* InAl2GaSb4 in I-4: HSE06 (remark: doubtful: it includes the strain energy of another functional's geometry) mixing energy relative to InAl<sub>3</sub>Sb<sub>4</sub> and InGa<sub>3</sub>Sb<sub>4</sub> in the I-42m structure 1.805 meV per atom